First-principles data

| compound | system | functional | remark | principal ¹⁷⁷Hf hyperfine value (smallest in size) [MHz] | principal ¹⁷⁷Hf hyperfine value (middle in size) [MHz] | principal ¹⁷⁷Hf hyperfine value (largest in size) [MHz] |
|---|---|---|---|---|---|---|
| monoclinic hafnium oxide | molybdenum at an interstitial site (Mo<sub>i</sub>), charge +2, spin 1, about Ci symmetry, nucleus: Hf with 7 O at 2.05 to 2.30 Å and 1 Mo at 2.56 Å, 2.56 Å from the atom with the most spin, mean of 2 alike | HSE | hardly checked against measurements for such a metal; the ground state is unsure; the isotropic part lacks core polarization | -2.97 | -3.06 | -3.51 |